First-principles data

HSE06 hybrid DFT predicts that Mg2Sc6CO (space group Fm-3m) has a compression modulus of 89 GPa.
DFT (PBEsol) gives In3PSb2 (space group P3m1) a compression modulus of 48 GPa.